Computed values

compound	space group	method	result
HfZrTi6N8	Fmmm, No. 69	GFN1-xTB (tight binding)	Voigt–Reuss–Hill shear modulus 115.9 GPa; Young's modulus (Voigt–Reuss–Hill average) 297.1 GPa; maximum zone-centre vibrational frequency of the computational cell 542.8 1/cm; enthalpy of mixing ΔH_mix from the Pmmm end members HfTi3N4 and ZrTi3N4 4.451 meV atom⁻¹; Hill-averaged Poisson ratio 0.281; longitudinal wave velocity of the polycrystalline aggregate 7.176 km s⁻¹
Cd2Zn4S3Se3	Cm, No. 8	Stillinger-Weber (force field)	Voigt–Reuss–Hill shear modulus 31.74 GPa; Young's modulus (Voigt–Reuss–Hill average) 82.42 GPa; maximum zone-centre vibrational frequency of the computational cell 439.8 1/cm; Hill-averaged Poisson ratio 0.298; longitudinal wave velocity of the polycrystalline aggregate 4.721 km s⁻¹; transverse acoustic velocity vT in polycrystalline form 2.531 km s⁻¹
LaCo2Ga5	Immm, No. 71	PET-OMat-S (machine-learned potential)	Voigt–Reuss–Hill shear modulus 39.37 GPa; Young's modulus (Voigt–Reuss–Hill average) 102.3 GPa; Hill-averaged Poisson ratio 0.299; longitudinal wave velocity of the polycrystalline aggregate 4.344 km s⁻¹; transverse acoustic velocity vT in polycrystalline form 2.327 km s⁻¹; elastic Debye temperature θD 299.3 K
La2AlGa	Cmcm	PET-OMAD-S (machine-learned potential)	Voigt–Reuss–Hill shear modulus 35.11 GPa; Young's modulus (Voigt–Reuss–Hill average) 87.63 GPa; maximum zone-centre vibrational frequency of the computational cell 318.9 1/cm; enthalpy of mixing ΔH_mix from the Cmcm end members LaAl and LaGa -36.70 meV atom⁻¹; Hill-averaged Poisson ratio 0.248; longitudinal wave velocity of the polycrystalline aggregate 4.080 km s⁻¹
BaSrGe3	Cmcm, No. 63	PET-OMAD-S (machine-learned potential)	Voigt–Reuss–Hill shear modulus 20.17 GPa; Young's modulus (Voigt–Reuss–Hill average) 51.71 GPa; Hill-averaged Poisson ratio 0.282; longitudinal wave velocity of the polycrystalline aggregate 3.534 km s⁻¹; transverse acoustic velocity vT in polycrystalline form 1.947 km s⁻¹; elastic Debye temperature θD 213.7 K
TiAuAl	F-43m, No. 216	HSE06	Voigt–Reuss–Hill shear modulus 62.97 GPa; Young's modulus (Voigt–Reuss–Hill average) 163.3 GPa; elastic stiffness constant C11 191.8 GPa; elastic stiffness constant C12 104.6 GPa; elastic stiffness constant C44 80.54 GPa; Hill-averaged Poisson ratio 0.296
TaPt	Pmma, No. 51	PET-OMat-S (machine-learned potential)	Voigt–Reuss–Hill shear modulus 112.2 GPa; Young's modulus (Voigt–Reuss–Hill average) 290.2 GPa; Hill-averaged Poisson ratio 0.293; longitudinal wave velocity of the polycrystalline aggregate 4.492 km s⁻¹; transverse acoustic velocity vT in polycrystalline form 2.431 km s⁻¹; elastic Debye temperature θD 317.7 K
GdY3C8	Immm, No. 71	MACE-MPA-0 (machine-learned potential)	Voigt–Reuss–Hill shear modulus 39.70 GPa; Young's modulus (Voigt–Reuss–Hill average) 106.4 GPa; maximum zone-centre vibrational frequency of the computational cell 1649 1/cm; enthalpy of mixing ΔH_mix from the I4/mmm end members YC2 and GdC2 2.115 meV atom⁻¹; Hill-averaged Poisson ratio 0.340; longitudinal wave velocity of the polycrystalline aggregate 5.671 km s⁻¹
In7P6As	R3m, No. 160	PBEsol	Voigt–Reuss–Hill shear modulus 31.40 GPa; Young's modulus (Voigt–Reuss–Hill average) 81.14 GPa; elastic stiffness constant C11 113.8 GPa; elastic stiffness constant C12 44.08 GPa
La3NiIn3Ge2	P-62m	MACE-MPA-0 (machine-learned potential)	Voigt–Reuss–Hill shear modulus 32.12 GPa; Young's modulus (Voigt–Reuss–Hill average) 82.16 GPa; elastic stiffness constant C11 91.16 GPa; elastic stiffness constant C12 45.28 GPa; elastic stiffness constant C13 43.92 GPa; elastic stiffness constant C33 110.8 GPa
Al5As3Sb2	Imm2	PET-MAD-S 1.6 (machine-learned potential)	Voigt–Reuss–Hill shear modulus 34.58 GPa; Young's modulus (Voigt–Reuss–Hill average) 86.93 GPa; Hill-averaged Poisson ratio 0.257; empirical Vickers hardness estimate 5.221 GPa; longitudinal wave velocity of the polycrystalline aggregate 5.180 km s⁻¹; transverse acoustic velocity vT in polycrystalline form 2.962 km s⁻¹
SrAg2SnS4	I222, No. 23	PBEsol	Voigt–Reuss–Hill shear modulus 15.04 GPa; Young's modulus (Voigt–Reuss–Hill average) 40.55 GPa; Hill-averaged Poisson ratio 0.348; longitudinal wave velocity of the polycrystalline aggregate 3.607 km s⁻¹; transverse acoustic velocity vT in polycrystalline form 1.742 km s⁻¹; elastic Debye temperature θD 204.9 K
In2Au2Sn	P21/m, No. 11	PET-OMAD-S (machine-learned potential)	Voigt–Reuss–Hill shear modulus 16.21 GPa; Young's modulus (Voigt–Reuss–Hill average) 45.16 GPa; Hill-averaged Poisson ratio 0.393; longitudinal wave velocity of the polycrystalline aggregate 2.985 km s⁻¹; transverse acoustic velocity vT in polycrystalline form 1.252 km s⁻¹; elastic Debye temperature θD 146.5 K
Mn3Fe3Co2Ni2	P4mm	PET-OMat-S (machine-learned potential)	Voigt–Reuss–Hill shear modulus 86.26 GPa; Young's modulus (Voigt–Reuss–Hill average) 200.5 GPa; elastic stiffness constant C11 247.0 GPa; elastic stiffness constant C12 -28.10 GPa; elastic stiffness constant C13 71.08 GPa; elastic stiffness constant C33 169.8 GPa
CoRu5Ni6Cu3	P31m, No. 157	PET-OMat-S (machine-learned potential)	Voigt–Reuss–Hill shear modulus 97.10 GPa; Young's modulus (Voigt–Reuss–Hill average) 252.4 GPa; maximum zone-centre vibrational frequency of the computational cell 275.7 1/cm; enthalpy of mixing ΔH_mix from the P-3m1 end members Co2Ni2Cu and Ru2Ni2Cu 10.77 meV atom⁻¹; Hill-averaged Poisson ratio 0.300; longitudinal wave velocity of the polycrystalline aggregate 5.798 km s⁻¹
Ta3V2C5	I4/mmm, No. 139	PET-OMAD-S (machine-learned potential)	Voigt–Reuss–Hill shear modulus 170.9 GPa; Young's modulus (Voigt–Reuss–Hill average) 429.8 GPa; elastic stiffness constant C11 531.0 GPa; elastic stiffness constant C12 240.7 GPa; elastic stiffness constant C13 131.5 GPa; elastic stiffness constant C33 591.6 GPa